{"formula": "HfSiO4", "sg": "I4_1/amd", "case": "boron atom occupying a silicon lattice site neighboring a phosphorus atom occupying a silicon lattice site, charge -1, spin 1/2, about C1 symmetry, nucleus: O with 1 P at 1.60 Å and 2 Hf at 2.21 to 2.27 Å, 1.6 Å from the atom with the most spin", "xc": "r2SCAN on HSE06 geometries", "remark": "this charge is never the stable one", "¹⁷O CQ [MHz]": -5.79, "net spin within the atom's Voronoi cell [electrons]": 0.026}